- InN<sub>3</sub>Sc<sub>2</sub>(100) [C2/m], 9.6 Å thin film: GGA-PBEsol mean NN distance 2.141 Å, vertical distance between the film's topmost and bottommost nuclei 8.067 Å, shortest interatomic distance 2.053 Å
- Ba<sub>4</sub>BiSb(100) [I4mm], 5.3 Å thin film: GGA-PBE mean NN distance 3.500 Å, vertical distance between the film's topmost and bottommost nuclei 4.996 Å, shortest interatomic distance 3.441 Å
- HfN<sub>2</sub>Nb(010) [C2/m], 6.1 Å thin film: GGA-PBE mean NN distance 2.105 Å, vertical distance between the film's topmost and bottommost nuclei 4.612 Å, shortest interatomic distance 2.007 Å
- CHfNNb(110) [P4/mmm], 4.5 Å thin film: GGA-PBE mean NN distance 2.159 Å, vertical distance between the film's topmost and bottommost nuclei 2.446 Å, shortest interatomic distance 2.129 Å
- AsGa<sub>3</sub>PSb(11-20) [P3m1], 6.1 Å thin film: GGA-PBEsol mean NN distance 2.430 Å, vertical distance between the film's topmost and bottommost nuclei 4.936 Å, shortest interatomic distance 2.325 Å
- ilmenite LN(0001), 9.4 Å thin film: GGA-PBEsol mean NN distance 1.913 Å, vertical distance between the film's topmost and bottommost nuclei 7.697 Å, shortest interatomic distance 1.879 Å
- aluminium diboride(11-20) [P6/mmm], 12.0 Å thin film: GGA-PBEsol mean NN distance 1.917 Å, vertical distance between the film's topmost and bottommost nuclei 10.97 Å, shortest interatomic distance 1.659 Å
- L10 FeNi(110), 3.5 Å thin film: GGA-PBEsol mean NN distance 2.392 Å, vertical distance between the film's topmost and bottommost nuclei 1.687 Å, shortest interatomic distance 2.373 Å
- GaInN<sub>2</sub>(11-20) [R-3m], 9.4 Å thin film: GGA-PBEsol mean NN distance 2.033 Å, vertical distance between the film's topmost and bottommost nuclei 8.362 Å, shortest interatomic distance 1.932 Å
- CrB-type strontium monosilicide(001), 6.1 Å thin film: GGA-PBE mean NN distance 2.818 Å, vertical distance between the film's topmost and bottommost nuclei 4.441 Å, shortest interatomic distance 2.377 Å
- MgNi(110) [Pm-3m], 10.6 Å thin film: GGA-PBEsol mean NN distance 2.557 Å, vertical distance between the film's topmost and bottommost nuclei 8.928 Å, shortest interatomic distance 2.476 Å
- As<sub>2</sub>GaIn<sub>2</sub>Sb(11-20) [P3m1], 4.4 Å thin film: GGA-PBE mean NN distance 2.577 Å, vertical distance between the film's topmost and bottommost nuclei 3.265 Å, shortest interatomic distance 2.439 Å
- molybdenum diboride, (11-20) surface slab, about 11 Å thick, with niobium in place of the outermost molybdenum: GGA-PBEsol mean NN distance 1.940 Å, out-of-plane distance between the outermost atoms 9.127 Å, minimum distance d<sub>min</sub> from a substitution site to any atom in the rest of the slab 2.341 Å
- BiSbTe<sub>3</sub> [Cm], ultrathin sheet, 2 monolayers: PBE+D3(BJ) mean NN distance 2.923 Å, out-of-plane distance between the outermost atoms 9.812 Å, mean interlayer spacing ⟨d⟩ 6.146 Å
- zincblende zinc(II) sulfide(110), 5.7 Å thin film: r²SCAN mean NN distance 2.275 Å, vertical distance between the film's topmost and bottommost nuclei 4.041 Å, shortest interatomic distance 2.252 Å
- wurtzite HgS [P63mc], (11-20) surface, 6.2 Å film: GGA-PBEsol mean NN distance 2.344 Å, vertical distance between the film's topmost and bottommost nuclei 4.411 Å, shortest interatomic distance 2.340 Å